compound	space group	system	functional	remark	result
TaV2C2Si	P3m1, trigonal	-	PET-OMat-S (machine-learned potential)	-	average volume per atom 11.4 Å³ per atom
ordered Ge0.2Si0.8C	R3m, rhombohedral	-	PET-MAD-S 1.6 (machine-learned potential)	without LO-TO splitting	maximum zone-center phonon frequency (no LO-TO splitting) 906 1/cm
lead zirconate (PbZrO3)	Amm2, orthorhombic	-	PBE	-	formation enthalpy -2.50 eV/atom
α-magnesium	-	ε_[11-20] = +1.5%, uniaxial	PBE	-	electronic density of states near the Fermi level (within about 0.2 eV) 0.422 states/eV per atom
orthorhombic perovskite lanthanum manganite	-	biaxial ε∥ = +1.6%, (001) plane	PBEsol	-	net spin moment 0.79 μB/atom
BaHfFe2Si2	P4mm	-0.8% biaxial strain in the (100) plane	SevenNet-0 (machine-learned potential)	-	E_strain 0.882 meV per atom; mean in-plane normal stress in the tension-positive convention -0.893 GPa
Zr2Si3C3Sn2	P3m1, trigonal	under an applied pressure of 6 GPa	r2SCAN+rVV10	-	electronic density of states near the Fermi level (within about 0.2 eV) 0.476 states/eV per atom
AlB2As3	P-3m1, trigonal	under an applied pressure of 4.5 GPa	PBE+D3(BJ)	-	a-axis length 3.342 angstrom; unit-cell parameter c 18.65 angstrom; crystal density 5.031 g/cc; mean nearest-neighbor separation 2.064 angstrom
body-centered cubic gold	-	-	r2SCAN	-	electronic density of states near the Fermi level (within about 0.2 eV) 0.273 states/eV per atom; average Fermi velocity 14.64 10⁵ m/s; elastic constant C11 143.6 GPa; elastic constant C12 153.2 GPa; elastic constant C44 54.46 GPa
Hf2W	Cmmm, orthorhombic	-	PBEsol	-	first-shell W bond distance (max.) 2.639 angstrom
L12 Pt3Sn	Pm-3m, cubic	biaxial ε∥ = -2.25%, (110) plane	PBEsol	-	frequency of the lowest Γ-point optical mode (negative values denote imaginary frequencies) 76.49 1/cm
Ti4NiP	P4/mcc, tetragonal	biaxial ε∥ = +0.75%, (100) plane	PBEsol	-	average volume per atom 14.4 Å³ per atom
InGaP2	P3m1	-	GFN1-xTB (tight binding)	-	shear modulus (VRH average) 32.61 GPa; polycrystalline Young's modulus (Hill) 84.86 GPa; elastic constant C11 115.2 GPa; elastic constant C12 49.67 GPa; elastic constant C13 41.00 GPa; elastic constant C33 148.1 GPa
L11 PtCu	-	(0001) in-plane biaxial strain of +1%, no out-of-plane cell relaxation	PBE	-	average Fermi velocity 7.008 10⁵ m/s; E_strain 3.916 meV per atom; mean in-plane normal stress in the tension-positive convention 4.424 GPa
cadmium bromide (CdBr2)	-	2D sheet	PBEsol	-	conduction-band effective mass 0.35 m0
potassium hexabromoselenate (K2SeBr6)	Fm-3m, cubic	ε_[111] = -1%, uniaxial	PBE+D3	doubtful	hole conductivity effective mass (directional harmonic mean) 1.048 m0
monoclinic lithium metatitanate	-	-	PBE	doubtful	conduction-band effective mass 1.76 m0
Al3Ga2N3As2	Cm, monoclinic	-	PET-OMat-S (machine-learned potential)	-	frequency of the lowest Γ-point optical mode (negative values denote imaginary frequencies) 35.90 1/cm
ordered Hg0.75Zn0.25S0.5Se0.5	Cm, monoclinic	-	MACE-MPA-0 (machine-learned potential)	-	average volume per atom 27.2 Å³ per atom
SnHf3Se8	P-4, tetragonal	-	PBEsol	-	hole conductivity effective mass (directional harmonic mean) 1.364 m0
Hf4CN2	Cmme, orthorhombic	biaxial ε∥ = -1.6%, (001) plane	SevenNet-0 (machine-learned potential)	-	average volume per atom 13.6 Å³ per atom
Na2H2PCl	Pm	-	PET-OMat-S (machine-learned potential)	without LO-TO splitting	maximum zone-center phonon frequency (no LO-TO splitting) 2169 1/cm
K4SnS4	P-43m, cubic	biaxial ε∥ = -0.75%, (001) plane	PBE0@PBE	-	calculated minimum vertical band gap 3.616 eV
gray arsenic	-	-	CHGNet 0.3.0 (machine-learned potential)	doubtful: it includes the strain energy of another functional's geometry	ΔE relative to Pm-3m -78.96 meV per atom